DFT results

monoclinic C$_3$N$_6$Y$_2$ in C2/m, #12; r2SCAN meta-GGA; root mean square displacement (RMSD) of carbon atoms along a single axis at 0 K 5.6 pm; root mean square displacement (RMSD) of carbon atoms along a single axis at 300 K 8.4 pm; root mean square displacement (RMSD) of nitrogen atoms along a single axis at 0 K 6.1 pm; root mean square displacement (RMSD) of nitrogen atoms along a single axis at 300 K 9.5 pm; root mean square displacement (RMSD) of yttrium atoms along a single axis at 0 K 3.6 pm; root mean square displacement (RMSD) of yttrium atoms along a single axis at 300 K 7.3 pm
SrAu2SnSe4 in I222, holes; r2SCAN+SOC (remark: The undoped crystal's own electrons and holes change the coefficient by 10 μV/K or more up to 10¹⁸ per cm³ at 900 K, and the second set's often at heavier doping and lower temperature too. Those values hang on the gap, and on giving electrons and holes the same relaxation time. r2SCAN usually makes a gap too narrow. HSE06 gives these bands a gap of 1.28 eV); maximum PF/τ at 300 K 4.2 ×10¹⁰ W/(m K² s); maximum PF/τ at 600 K 11 ×10¹⁰ W/(m K² s); maximum PF/τ at 900 K 17 ×10¹⁰ W/(m K² s)
SrGe3S4 in Pm; r2SCAN meta-GGA; vibrational frequency with the highest IR intensity 198 cm-1; absolute infrared intensity of the most intense band 1078 km/mol; sum of IR intensities 4019 km/mol; frequency of the highest polar LO mode 361 cm-1
Ca2V(PO4)(P2O7) in P21/c; HSE06 hybrid DFT; optical dielectric constant 2.91; n 1.70; refractive index anisotropy (Δn) 0.037; optical reflectivity at photon energies below E$_g$ 0.068; electronic dipole polarizability 18.6 Å³ per formula unit
monoclinic Al$_2$Te$_5$ in C2/m, #12; r2SCAN+rVV10 (remark: without LO-TO splitting); maximum zone-center phonon frequency (no LO-TO splitting) 380 cm-1
orthorhombic CaSe$_5$Sn$_4$ in Immm, #71; r2SCAN+SOC (remark: The undoped crystal's own electrons and holes change the coefficient by 10 μV/K or more up to 10¹⁸ per cm³ at 300 K, up to 10¹⁹ at 600 K and up to 10¹⁹ at 900 K, and the second set's often at heavier doping and lower temperature too. Those values hang on the gap, and on giving electrons and holes the same relaxation time. r2SCAN usually makes a gap too narrow. HSE06 gives these bands a gap of 0.23 eV); undoped a-axis Seebeck coefficient at 300 K 129 uV/K; undoped a-axis Seebeck coefficient at 600 K 66 uV/K; undoped a-axis Seebeck coefficient at 900 K 45 uV/K; undoped b-axis Seebeck coefficient at 300 K 60 uV/K; undoped b-axis Seebeck coefficient at 600 K 55 uV/K; undoped b-axis Seebeck coefficient at 900 K 58 uV/K
cubic Bi$_5$Gd$_3$O$_{12}$ in I$\bar{4}$3m, #217, at T = 300 K; r2SCAN meta-GGA; phonon thermal conductivity (κ$_{ph}$) 1.4 W/mK; monoisotopic lattice thermal conductivity 1.4 W/mK; κ$_L$ at 100 nm grain size 1.0 W/mK; thermal diffusivity of the lattice 0.68 mm²/s; constant-volume heat capacity 2.04 MJ/(m³ K); heat-capacity-weighted anharmonic phonon linewidth as a percentage of frequency 4.7
rhombohedral Ba$_3$Mo$_2$O$_9$ in R$\bar{3}$c, #167, holes; HSE06+SOC (remark: The holes are so heavy that they may hop rather than move in bands, which the calculation assumes); Seebeck coefficient at 300 K and a carrier concentration of 1e+18 cm⁻³ 702 uV/K; Seebeck coefficient at 300 K and a carrier concentration of 1e+19 cm⁻³ 504 uV/K; Seebeck coefficient at 300 K and a carrier concentration of 1e+20 cm⁻³ 305 uV/K; Seebeck coefficient at 300 K and a carrier concentration of 1e+21 cm⁻³ 109 uV/K